Computed values

defect chalcopyrite cadmium thiogallate by r2SCAN -> density 3.95 g/cm³, energy above competing phases -30 meV/atom, cohesive energy 3.50 eV/atom [lab value: density 4.03 g/cm³ (defect chalcopyrite)]
NdPd2O4 (I4_1/a) by PBE -> density 7.76 g/cm³, energy above competing phases -34 meV/atom, states at Fermi level 0.69 per eV per atom
Ba4CaTl2Sb (I4/mcm) by PBEsol -> density 6.14 g/cm³, states at Fermi level 0.75 per eV per atom
K2SnF6 (potassium hexafluorostannate(IV)) (Fm-3m) by PBE -> density 3.11 g/cm³, energy above competing phases 45 meV/atom, cohesive energy 4.02 eV/atom
ordered Na0.5Li0.5N3 (C2/m) by r2SCAN -> density 1.91 g/cm³, cohesive energy 4.06 eV/atom
Rb2TlSb (Fm-3m) by r²SCAN+rVV10 -> density 5.37 g/cm³, energy above competing phases 152 meV/atom, cohesive energy 1.98 eV/atom
Nb6Co7As7 (R3) by r2SCAN -> density 7.92 g/cm³, energy above competing phases 36 meV/atom, cohesive energy 5.05 eV/atom, states at Fermi level 0.73 per eV per atom
ordered AgTe0.5Se1.5 (P6_3cm) by r²SCAN+rVV10 -> density 6.76 g/cm³, cohesive energy 2.86 eV/atom
Na2SiO3 (sodium metasilicate) (Cmc2_1) by r2SCAN -> density 2.65 g/cm³, energy above competing phases -46 meV/atom, cohesive energy 5.11 eV/atom [lab value: density 2.61 g/cm³ (orthorhombic, 293 K)]
TlSn2SbO8 (Immm) by r²SCAN+rVV10 -> density 7.70 g/cm³, cohesive energy 4.49 eV/atom
Ca3ZnS3Br2 (P3m1) by r2SCAN -> density 3.15 g/cm³, energy above competing phases 116 meV/atom, cohesive energy 4.11 eV/atom
LiTi2AsTe2 (R-3m) by r²SCAN+rVV10 -> density 5.78 g/cm³, energy above competing phases 6 meV/atom, cohesive energy 4.27 eV/atom, states at Fermi level 0.39 per eV per atom